First-principles data

FePt$_{2}$Al$_{3}$ (No. 164)
functional: r²SCAN
formation energy: -0.8 eV/atom

LiVF$_{3}$ (No. 36)
functional: r2SCAN+U
formation energy: -3.0 eV/atom

double perovskite Ba$_{2}$InSbO$_{6}$
functional: r2SCAN+rVV10
formation energy: -2.5 eV/atom

Cs2AgMnF6 (I4/mmm, No. 139)
functional: r²SCAN
formation energy: -2.7 eV/atom

NaBa3N (P63/mmc)
functional: r2SCAN+rVV10
formation energy: -0.4 eV/atom

CsRbBr (P3m1)
functional: r2SCAN+rVV10
formation energy: -1.3 eV/atom

ZrTe (zirconium monotelluride) (No. 194)
functional: r²SCAN
formation energy: -1.0 eV/atom

CaFeO$_{2}$Cl (No. 11)
functional: r2SCAN+U
formation energy: -2.3 eV/atom

BaYCuMnO$_{5}$ (No. 129)
functional: r²SCAN
formation energy: -2.5 eV/atom

Cs$_{2}$CaMgF$_{6}$ (No. 225)
functional: HSE
formation energy: -3.5 eV/atom

YB$_{3}$ (No. 55)
functional: GGA-PBE
formation energy: -0.5 eV/atom

Ba$_{2}$Cu$_{3}$O$_{4}$Cl$_{2}$ (No. 139)
functional: r²SCAN
formation energy: -1.8 eV/atom